Task: estimate the RPBE result for Re at the bcc Mo Σ13 (431)[-111] symmetric tilt boundary (solute concentration at the boundary of 1 atom/1.01 nm²) (remark: only its sign in r2SCAN was checked against measurements).
Answer: free-surface minus interface segregation energy per solute atom (Rice-Wang, negative = embrittling), with the solute at its as-cleaved surface site 0.36 eV

Q: What does r2SCAN ΔSCF on r2SCAN+rVV10 geometries give for a Cl atom (bonded to Si; Cl-Si 2.09 Å) of intact adsorbed Si2Cl6 on clean (001)-oriented C54 TiSi2 surface (coverage = 0.64/nm2) (remark: not checked against measurements; the thin slab distorts; the surface is metastable, as it has a lower form; partly dissociated, with a bond stretched by over 18%; at best metastable, as a reacted form is lower; a bond of the surface opens)?
A: The Cl 2p3/2 core-electron binding energy shift (ΔCEBE) relative to Cl bound to Si in an isolated Si2Cl6 molecule once the adsorbate-free substrate's work function is added is -3.58 eV, the Cl 2p3/2 initial-state shift vs. Si-bound Cl in Si2Cl6(g), adsorbate-free surface work function added is -1.35 eV and the Cl 2p3/2 final-state shift (screening part only) vs. Si-bonded Cl in Si2Cl6(g), after adding the adsorbate-free surface work function is -2.23 eV.

Q: What does HSE06-D3(BJ)//r2SCAN+rVV10 with a CCSD(T) cluster correction give for the etch step (*O)2SiF2 + CF2(g) → (*O)SiF2-CF2-*O (CF2 inserting into the Si-O back bond; once the site has reacted with 1 HF) on α-cristobalite SiO2(101) with 4.9 F per nm² (1.63 nm² cell) (remark: r2SCAN+rVV10 missed its lab check on barriers)?
A: The activation energy from the adsorbed state is 0.85 eV, the E(TS) − E(separated reactants) is 0.67 eV, the backward activation energy Ea,b is 1.11 eV and the overall activation energy (maximum energy increase from any state to any subsequent state) is 0.85 eV.

Q: What does transition-state theory on RPBE with r2SCAN+rVV10's prefactor give for an isolated Ru adatom on W(110) whose top layer contains Si at a fraction of 1/4 (remark: not checked against measurements; the added element's arrangement is assumed)?
A: The jump rate per path along the easiest diffusion direction at 25 °C is 2e-05 s⁻¹, the jump rate per path along the easiest diffusion direction at 100 °C is 0.058 s⁻¹, the jump rate per path along the easiest diffusion direction at 250 °C is 500 s⁻¹ and the jump rate per path along the easiest diffusion direction at 400 °C is 77000 s⁻¹.